{"formula": "a-InGaZnO4", "case": "O atom (bonded to 2 Ga and 1 Zn; 1.69 Å from the defect) at interstitial H (charge -1; as a hydroxyl; nearest metals Zn at 2.4 Å, Zn at 2.4 Å, Zn at 2.5 Å, In at 2.7 Å and Ga at 2.8 Å)", "xc": "r²SCAN", "remark": "such values missed their lab check; a learned potential made the glass; metals trap two of the electrons, and in HSE06 such forms are almost never as stable as charge +1; includes a lasting rearrangement of the glass; the sign means little, as η is near 1", "¹⁷O quadrupole coupling C_Q (eQV_zz/h) [MHz]": -3.68, "asymmetry ηQ of the quadrupole coupling tensor": 0.91}
{"formula": "non-crystalline In–Ga–Zn oxide with [In]:[Ga]:[Zn] = 2:1:1", "case": "O atom (bonded to 2 In and 1 Ga; 3.26 Å from the defect) at an O vacancy (charge +2; the missing O was bonded to 2 In and 1 Zn; nearest metals In at 2.2 Å, Zn at 2.4 Å, In at 2.4 Å, In at 3.1 Å and Zn at 3.2 Å)", "xc": "LAK on r2SCAN geometries", "remark": "such values missed their lab check; a learned potential made the glass", "¹⁷O quadrupole coupling C_Q (eQV_zz/h) [MHz]": 5.05}